Simulation summary

hybrid DFT (HSE06) gives GaPoCl (No. 58) a theoretical minimum direct band gap of 2.21 eV, a theoretical Eg^SOC of 1.51 eV and a theoretical smallest same-k valence-to-conduction gap with SOC of 1.51 eV.
r2SCAN+rVV10 predicts that KBiZn2Cl8 (No. 148) has an average Bader volume of K of 24.3 Å^3, an average Bader volume of Bi of 20.2 Å^3, an average Bader volume of Zn of 12.5 Å^3 and an average Bader volume of Cl of 30.8 Å^3.
DFT (r2SCAN) gives Ca3Pt2Si4 (No. 12) a L* value of 74, a CIE 1976 a* coordinate of -6, a colour coordinate b* of 8 and a CIELAB chroma C* of 10.
hybrid DFT (HSE06) gives Ca9Fe2N8 (No. 12) a theoretical minimum direct band gap of 0.37 eV.